First-principles data

Compound & Space group & Functional & Result \\
\hline
Ba3Y2Cu2PtO10 & C2/m & DFT-r2SCAN & distance to the next valence band of its spin 0.11 eV \\
tetragonal Sr$_{2}$FeO$_{3}$Cl & P4/nmm & r2SCAN+U & distance to the next valence band of its spin 0.00 eV \\
triclinic V$_{4}$O$_{5}$(AsO$_{4}$)$_{2}$ & P1 & DFT-r2SCAN & distance to the next valence band of its spin 0.06 eV \\
monoclinic Ba$_{2}$Ag(PO$_{4}$)$_{2}$ & C2/m & DFT-r2SCAN & distance to the next valence band of its spin 0.72 eV \\
CdMn3Cl8 & R-3m & r2SCAN+U+rVV10 & distance to the next valence band of its spin 0.00 eV \\
monoclinic CaMnF$_{5}$ & P2$_{1}$/c & r2SCAN+U & distance to the next valence band of its spin 0.00 eV \\
orthorhombic Cs$_{5}$As$_{2}$Cl$_{2}$ & Cmce & r2SCAN+rVV10 & distance to the next valence band of its spin 0.00 eV \\
tetragonal NiGaCrO$_{4}$ & P4$_{1}$22 & r2SCAN+U & distance to the next valence band of its spin 0.00 eV \\
Cs2TlMoCl6 & Fm-3m & r2SCAN+U+rVV10 & distance to the next valence band of its spin 0.00 eV \\
tetragonal NiIrSbO$_{6}$ & P4$_{2}$nm & r2SCAN+U & distance to the next valence band of its spin 0.00 eV \\
monoclinic Na$_{2}$TiV$_{2}$O$_{6}$ & C2/m & r2SCAN+U & distance to the next valence band of its spin 0.13 eV \\
K3PaCl7 & Cm & r2SCAN+rVV10 & distance to the next valence band of its spin 2.15 eV; distance to the valence top of the other spin 2.16 eV \\